formula  symmetry  system  theory  remark  result
HgTl2Te  R-3m  (01-18) surface  r2SCAN+rVV10  -  surface energy per unit area 0.39 J/m2
Ti₇TaN₈  Fm3̄m  (100) surface plane  r²SCAN  on the Ti3TaN4 side of (100), with the saddle 0.36 eV below the gas  activation barrier Ea for dissociative adsorption of H₂O(g) calculated with the r2SCAN functional 0.00 eV